First-principles data

* near-interface oxygen vacancy in a-Al2O3/a-InGaZnO4, 2.0 Å into the amorphous Al2O3 from interface 1, total charge +1, reaction: H in the O vacancy → the vacancy + H on a nearby anion: r²SCAN + transition-state theory with a kT/h prefactor (remark: one path at one site in one model; the products have a lower arrangement; not checked against measurements) log10 of the zero-point-corrected reverse rate per second (at 125 °C) 4.1, log10 of the zero-point-corrected reverse rate per second (at 400 °C) 8.0
* bond scission of adsorbed SiCl2SiCl3 that gives SiCl3* and SiCl2* on the Si-terminated (10-12) surface of TaSi2: rev-vdW-DF2 (remark: not checked against measurements) reaction energy (each species adsorbed separately) -0.32 eV